DFT results

bare Ir(111), reaction F* + SiMe3* → SiMe3F (ligand's removal by a reducing agent's fragment; following SiMe3F → SiMe3* + F*; the grafted Si is bonded to one Ir of the surface), 1.02 nm² cell by r²SCAN+rVV10 (remark: not checked against measurements; other bonds change too) → ΔE to the non-interacting products (reaction energy) -0.09 eV, ΔE_rxn (adsorbed products, before desorption) -0.70 eV, energy cost of desorbing the gaseous product from the surface 0.61 eV
CHCN* → CH* + CN* on Co/Si-terminated CoSi₂(110) by optB88-vdW//rev-vdW-DF2 (remark: not checked against measurements) → ΔE_r (each adsorbed species calculated separately) 0.30 eV